| Formula | System | Theory | Remark | Result |
|---|---|---|---|---|
| amorphous Si3N4 with 4.3 NH2 and 4.3 NH per nm² | etch step (*N)2SiF2 + HF(g) → (*N)SiF3 + *NH (HF breaking the Si-N back bond; once the site has reacted with 1 HF), at the Si that starts bonded to F at 1.59, F at 1.60, N at 1.72 and N at 1.73 Å, whose 1.72 Å bond breaks, 1.16 nm² cell | rev-vdW-DF2//r2SCAN+rVV10 | not checked against measurements; one patch of a glass that a learned potential made; one site of one small amorphous model; the surface is metastable, as it has a lower form | adsorption energy E_ads before reaction (negative = exothermic) -0.76 eV; E(product) − E(separated reactants) at the best site found -1.33 eV |
| OH-terminated Si(111) (one OH per top-layer Si) | etch step (*Si)3Si(OH) + HCl(g) → (*Si)3SiCl + H2O(g) (HCl replacing OH), 1.15 nm² cell | HSE06-D3(BJ)//r2SCAN+rVV10 with a CCSD(T) cluster correction | not checked against measurements; a proton is already shared or passed in the adsorbed state | adsorption energy E_ads before reaction (negative = exothermic) -0.35 eV |
| amorphous SiO2 with an OH coverage of 4.1 nm⁻² | etch step (*O)Si(OH)3 + H2O(g) → *OH + Si(OH)4(g) (H2O breaking the last Si-O back bond, with a neighbouring group of the surface as the proton's relay; once the site has reacted with 1 H2O), at a site where one Si atom starts bonded to O at 1.61, O at 1.62, O at 1.63, O at 1.64 Å, 1.45 nm² cell | ωB97M-V//r2SCAN+rVV10 | not checked against measurements; one patch of a glass that a learned potential made; one site of one small amorphous model; the surface is metastable, as it has a lower form | E_ads before reaction (negative = bound) -0.70 eV |
| InF3(01-12) | ligand transfer F* + Ga(NMe2)3 → NMe2* + GaF(NMe2)2, which hands NMe2 to a top In atom (originally bonded to 6 F), 1.17 nm² cell | rev-vdW-DF2//r2SCAN+rVV10 | not checked against measurements | E_ads before reaction (negative = bound) -2.76 eV; energy of reaction from the isolated reactants to the adsorbed products, without desorption -2.00 eV; E_rxn for the most stable form of the surface found, isolated reactants to isolated products -0.51 eV |